Simulation summary

Formula, Space group, Theory, Result
TlBa3IrO6, R-3c, r²SCAN, field gradient Vzz (O) -8.06 ×10²¹ V/m²; field gradient's asymmetry (O) 0.63; quadrupole coupling size (O) 4.99 MHz; highest NQR line (O) 1.40 MHz
Zr2Pd2Zn, P4/mbm, r²SCAN, field gradient Vzz (Zr) -5.48 ×10²¹ V/m²; field gradient's asymmetry (Zr) 0.39; quadrupole coupling size (Zr) 23.3 MHz; highest NQR line (Zr) 6.80 MHz; field gradient Vzz (Pd) 10.4 ×10²¹ V/m²; field gradient's asymmetry (Pd) 0.17
K₂Cd₂TeO₆, C2/m, r²SCAN, field gradient Vzz (K) -3.78 ×10²¹ V/m²; field gradient's asymmetry (K) 0.58; quadrupole coupling size (K) 5.50 MHz; highest NQR line (K) 2.90 MHz; field gradient Vzz (Cd) 8.82 ×10²¹ V/m²; field gradient's asymmetry (Cd) 0.13
Na₃Ca₂TaS₆, C2/m, r²SCAN, field gradient Vzz (Ca) 0.65 ×10²¹ V/m²; field gradient's asymmetry (Ca) 0.19; quadrupole coupling size (Ca) 0.640 MHz; highest NQR line (Ca) 0.137 MHz; field gradient Vzz (Ta) -4.91 ×10²¹ V/m²; field gradient's asymmetry (Ta) 0.39